First-principles data

When N on O's site next to a vacancy of La in hexagonal La2O3 (P-3m1) is calculated with PBE0 (remark: N_O(+4) may not be converged), the binding energy (positive if they attract) (N_O(+4) + v_La(-3) → N_O–v_La(+1)) is 3.52 eV.

We ran HSE06 on a pair made of a magnesium dopant on a silicon site and a vacancy on the oxygen sublattice in α-quartz silica (P3221) (remark: the host may rearrange around Mg_Si(0)) and found that its binding energy (positive if they attract) (between neutral defects) is 5.62 eV.

When a pair made of an oxygen dopant on a sulfur site and a tungsten dopant on a molybdenum site in molybdenite (molybdenum disulfide) (P63/mmc) is calculated with HSE06, the binding energy (positive if they attract) (Fermi level at the valence band's top) is 0.07 eV, the binding energy (positive if they attract) (Fermi level at mid-gap) is 0.07 eV, the binding energy (positive if they attract) (Fermi level at the conduction band's bottom) is 0.07 eV and the binding energy (positive if they attract) (between neutral defects) is 0.07 eV.

When a pair made of a carbon dopant on an oxygen site and a calcium dopant on a zirconium site in baddeleyite (zirconia) is calculated with r²SCAN (remark: the host may rearrange around C_O–Ca_Zr(+2); the host may rearrange around C_O(+4)), the binding energy (positive if they attract) (C_O(+4) + Ca_Zr(-2) → C_O–Ca_Zr(+2)) is 2.40 eV.